Computed values

We ran PBEsol on PtNiCuAl [Pmmm] and found that its lattice constant a is 3.521 angstrom, its cell parameter along the b axis is 3.745 angstrom and its cell length c is 3.777 angstrom.
We ran r²SCAN on N substituting for C (next to 1 C) in YC2 [C2/m] (1 in 16) and found that its lattice constant a is 5.115 angstrom, its cell parameter along the b axis is 5.077 angstrom, its cell length c is 6.115 angstrom, its mean shortest interatomic distance from the doping site is 1.369 angstrom and its volumetric strain based on volume per atom is -1.549 %.